Calculated properties

Task: estimate the r²SCAN+rVV10 result for a 5-layer stack of WSe2 in AbA CaC BcB CaC AbA stacking (sites lettered from the bottom, anions in capitals).
Answer: lattice constant (fixed at the lone layer's) 3.303 Å, electrostatic potential step (vacuum above minus below) 0.0 mV and out-of-plane 2D polarization (positive upward) 0.000 pC/m